First-principles data

amorphous InGaZnO4 of low density (4.75 g/cm³), Ga atom (bonded to 4 O at 1.81 to 1.86 Å), defect-free, quenched sample 3 by r2SCAN meta-GGA (remark: such values missed their lab check; a learned potential made the glass) -> gallium-71 quadrupolar coupling C_Q 11.4 MHz, asymmetry parameter of the nuclear quadrupole interaction 0.50